PBEsol predicts that a (001)-oriented Ga-I surface (9.0 Å thick) has a surface energy per unit area of 0.72 J m⁻². Experimentally, Ga (Cmce) has a mean surface energy of 0.767 J/m² (283 to 293 K).
r2SCAN predicts that a neutral Al vacancy (V_Al) in AlN (aluminum nitride) (36-atom cell, Al-rich growth conditions) has an E_f of 9.57 eV.
PET-OMAD-S (machine-learned potential) predicts that ordered CdTe0.5Se0.5 (P-4m2, tetragonal) has an average volume per atom of 31.1 Å^3/atom.
PBE gives the (10-10) surface of 4H-SiC (P63mc) (5.3 Å film, hydrogen-capped) an ionization potential of 5.07 eV.
PBE+D3(BJ) predicts that the (001) surface of Mg2ZnO3 (magnesium zinc oxide) (Immm, orthorhombic) (4.5 Å thick) has an electron affinity χ of 3.51 eV.
PBEsol gives a (110)-oriented zinc-blende ZnO surface (6.4 Å thick) a surface energy per unit area of 1.04 J m⁻².
PBEsol gives a (10-10)-oriented ordered Hf0.5Zr0.5N surface (R-3m, rhombohedral) (3.7 Å thick) a work function φ of 3.55 eV.
PBEsol predicts that a B-for-C substitution (B_C) (site 4 of 4) in Si3C2 (R3m, rhombohedral) (dopant: B, 6.25%) has a mean density of states in a window of roughly ±0.4 eV centred on EF of 0.177 states/eV per atom.
HSE06 gives the (100) surface of RuSeTe (Pmn21) (3.9 Å film) a work function φ of 4.85 eV.
PBE predicts that LaCu2InO4 (C2/m) has a lattice parameter a of 11.69 Å, a unit cell dimension b of 3.643 Å, a lattice parameter c of 6.256 Å, a crystal density of 5.636 g/cc, an average nearest-neighbor distance ⟨dNN⟩ of 1.945 Å and an angle between the a and c axes of the conventional cell of 100.3 degrees.
r2SCAN gives a (110)-oriented ordered Zn0.5Cd0.5O surface (P4/mmm, tetragonal) (4.6 Å thick) an ionization potential of 4.75 eV.
PBEsol gives the (010) surface of TiPdSi2 (titanium palladium silicide) (Pmc2_1, orthorhombic) (14.3 Å thick) a mean density of states in a window of roughly ±0.2 eV centred on EF of 0.584 states/eV per atom.
LDA predicts that a neutral Pt antisite on the Ga site (Pt_Ga) in PtHg2GaPb2 intermetallic (R-3m, rhombohedral) (relative to the pure elements, supercell of 24 atoms) (remark: doubtful: it includes the strain energy of another functional's geometry) has an E_f of 0.23 eV.
PBE0@PBE gives CaCN2 (R-3m) a calculated min. direct gap of 6.373 eV.
PBE+D3(BJ) gives ordered Lu2Mg0.5Hg0.5S4 (F-43m, cubic) a mh* (harmonic average over directions) of 0.422 m_e and an excess enthalpy over a mechanical mixture of Fd-3m Lu2HgS4 and Fd-3m Lu2MgS4 of 0.655 meV per atom.
PET-MAD-S 1.6 (machine-learned potential) gives CaSn3Te4 (calcium tin telluride) (Pm-3m, cubic) an E_form of -0.69 eV per atom.